Crystal & Symmetry & Case & Theory & Result \\
\hline
olivine-type Mg$_{2}$SiS$_{4}$ & Pnma & self-localized hole & r2SCAN & trapping energy 0.09 eV; level above valence band 0.79 eV; distortion energy 0.70 eV \\
monoclinic CsSbSe$_{2}$ & P2$_{1}$/c & (100) face, CsSe-terminated, with Se beneath, from the bulk band edges & r2SCAN+rVV10 & electron affinity 2.7 eV \\